First-principles data

Within rev-vdW-DF2, N₂ on the Ni/Si-terminated NiSi(010) surface (b < a < c setting) is found to have a ΔE_ZPE upon adsorption of 0.05 eV, a net atoms-in-molecules (AIM) charge of the adsorbate of -0.18 e, an adsorption-induced work function change at a coverage of one adsorbate per 1.16 nm² of -0.01 eV and a highest unscaled harmonic adsorbate frequency ω_max of 2192 cm⁻¹. Within rev-vdW-DF2, CH₃I* on Mo(111) is found to have a ΔE_ZPE upon adsorption of -0.01 eV, a net atoms-in-molecules (AIM) charge of the adsorbate of -0.14 e, an adsorption-induced work function change at a coverage of one adsorbate per 1.2 nm² of -0.51 eV and a highest unscaled harmonic adsorbate frequency ω_max of 3101 cm⁻¹. Within rev-vdW-DF2, TiF₄ adsorbed on the Si-terminated C54 TiSi₂(111) surface is found to have a ΔE_ZPE upon adsorption of 0.01 eV, a net atoms-in-molecules (AIM) charge of the adsorbate of -0.08 e, an adsorption-induced work function change at a coverage of one adsorbate per 1.36 nm² of 0.05 eV and a highest unscaled harmonic adsorbate frequency ω_max of 767 cm⁻¹. Within rev-vdW-DF2, CF2CO adsorbed on Ru(0001) is found to have a ΔE_ZPE upon adsorption of 0.01 eV, a net atoms-in-molecules (AIM) charge of the adsorbate of -0.84 e, an adsorption-induced work function change at a coverage of one adsorbate per 1.02 nm² of 0.32 eV and a highest unscaled harmonic adsorbate frequency ω_max of 1245 cm⁻¹. SiFI3 adsorbed on Si-terminated tetragonal WSi2(112) was studied in rev-vdW-DF2, where its ΔE_ZPE upon adsorption equals 0.01 eV, its net atoms-in-molecules (AIM) charge of the adsorbate equals 0.01 e, its adsorption-induced work function change at a coverage of one adsorbate per 1.24 nm² equals -0.06 eV and its highest unscaled harmonic adsorbate frequency ω_max equals 853 cm⁻¹. CH₃C(CH₂)CH₃/Al₃Sc(111) with mixed Al/Sc termination was studied in rev-vdW-DF2, where its ΔE_ZPE upon adsorption equals 0.02 eV, its net atoms-in-molecules (AIM) charge of the adsorbate equals -0.08 e, its adsorption-induced work function change at a coverage of one adsorbate per 1.16 nm² equals -0.51 eV and its highest unscaled harmonic adsorbate frequency ω_max equals 3112 cm⁻¹. CH₃I adsorbate on the aluminum-terminated (001) face of θ-CuAl₂ was studied in rev-vdW-DF2, where its ΔE_ZPE upon adsorption equals 0 eV, its net atoms-in-molecules (AIM) charge of the adsorbate equals -0.13 e, its adsorption-induced work function change at a coverage of one adsorbate per 1.46 nm² equals -0.38 eV and its highest unscaled harmonic adsorbate frequency ω_max equals 3111 cm⁻¹. Within rev-vdW-DF2, BHBr₂* on W(110) (remark: some starts fell apart, so it may be short-lived) is found to have a ΔE_ZPE upon adsorption of 0 eV, a net atoms-in-molecules (AIM) charge of the adsorbate of -0.80 e, an adsorption-induced work function change at a coverage of one adsorbate per 1.14 nm² of -0.31 eV and a highest unscaled harmonic adsorbate frequency ω_max of 1904 cm⁻¹. Within rev-vdW-DF2, SiHF₃* on Ir(211) is found to have a ΔE_ZPE upon adsorption of 0.01 eV, a net atoms-in-molecules (AIM) charge of the adsorbate of -0.04 e, an adsorption-induced work function change at a coverage of one adsorbate per 1.09 nm² of 0.11 eV and a highest unscaled harmonic adsorbate frequency ω_max of 2278 cm⁻¹. CH3NH2 adsorbed on Ni(111) was studied in rev-vdW-DF2, where its ΔE_ZPE upon adsorption equals 0.08 eV, its net atoms-in-molecules (AIM) charge of the adsorbate equals 0.13 e, its adsorption-induced work function change at a coverage of one adsorbate per 0.85 nm² equals -1.18 eV and its highest unscaled harmonic adsorbate frequency ω_max equals 3381 cm⁻¹. SiI₃N(C(CH₃)(NCH₃))(CH₃) on Si-terminated CoSi₂(111) was studied in rev-vdW-DF2 (remark: a lower, chelated state may have been missed), where its ΔE_ZPE upon adsorption equals 0.03 eV, its net atoms-in-molecules (AIM) charge of the adsorbate equals -0.19 e, its adsorption-induced work function change at a coverage of one adsorbate per 1.49 nm² equals -0.96 eV and its highest unscaled harmonic adsorbate frequency ω_max equals 3062 cm⁻¹. Ni(iPr-amd)2 adsorbed on Al/Ni-terminated NiAl(110) (iPr-amd: N,N'-diisopropylacetamidinate) was studied in rev-vdW-DF2, where its ΔE_ZPE upon adsorption equals 0 eV, its net atoms-in-molecules (AIM) charge of the adsorbate equals -0.90 e, its adsorption-induced work function change at a coverage of one adsorbate per 1.64 nm² equals -1.33 eV and its highest unscaled harmonic adsorbate frequency ω_max equals 3050 cm⁻¹. AlF* on Rh(211) was studied in rev-vdW-DF2, where its ΔE_ZPE upon adsorption equals 0.05 eV, its net atoms-in-molecules (AIM) charge of the adsorbate equals 1.13 e, its adsorption-induced work function change at a coverage of one adsorbate per 1.07 nm² equals 0.49 eV and its highest unscaled harmonic adsorbate frequency ω_max equals 795 cm⁻¹.